{"compound": "In2AlPAs2", "space_group": "Cm", "system": "-0.8% uniaxial strain along [010]", "method": "PET-MAD-S 1.6 (machine-learned potential)", "volume [Å³ per atom]": 25.4}
{"compound": "ordered Hf0.25Zr0.75O2", "space_group": "P-4m2, #115", "system": "-1.6% (001) biaxial strain", "method": "SevenNet-0 (machine-learned potential)", "volume [Å³ per atom]": 11.3}